| formula | symmetry | system | theory | remark | result | experimental value |
|---|---|---|---|---|---|---|
| hexagonal SrPdSi | P6_3/mmc | - | r2SCAN | - | heat of formation -0.70 eV per atom | - |
| ferruccite (NaBF4) | Cmcm | - | GW (G₀W₀@r2SCAN) | - | calculated bandgap 14.14 eV | - |
| NaAsS2 | P21/c | - | r2SCAN+rVV10 | - | shear modulus G 11 GPa; Young's modulus E 29 GPa | - |
| orthorhombic ScTaO4 | Pbcn | - | r2SCAN | - | shear modulus G 112 GPa; Young's modulus E 287 GPa | - |
| triclinic Nb48NiSi15 | P1 | - | r2SCAN | - | shear modulus G 74 GPa; Young's modulus E 197 GPa | - |
| (42-1) monoclinic Ag4In3Ga(SeO4)8 surface | C2/m | - | r2SCAN | perhaps lowered by a distortion | E_surf 0.36 J m⁻² | - |
| (110) monoclinic Sr2MgTeO6 surface | C2/m | - | HSE06, as a correction to r2SCAN+rVV10 | about 2.4 eV more on a face of like energy | HSE06 ionization potential 5.33 eV; EA (HSE06, most stable surface) 0.31 eV | - |
| (101) CrB-type ZrSi surface | - | - | r2SCAN | - | WF 4.13 eV | - |
| (110) cubic In32P31O surface | P-43m | - | r2SCAN+rVV10 | - | E_surf 0.83 J m⁻² | - |
| HgTe | F-43m | no spin | r2SCAN+rVV10 | - | ρ_calc 7.83 g/cm^3; cohesion energy 1.76 eV per atom; density of states at the Fermi energy 0.005 per eV per atom | HgTe (F-43m): cohesive energy = 71.7 kcal/mol; HgTe (zincblende, F-43m): density = 8.12 g/cm³ (calculated from unit cell) |
| (110) orthorhombic CoIr2 surface | Immm | - | r2SCAN | - | WF 5.32 eV | - |
| orthorhombic Y2Cu3Ga5 | Ibam | - | r2SCAN | - | net spin moment 0.00 μB/atom | - |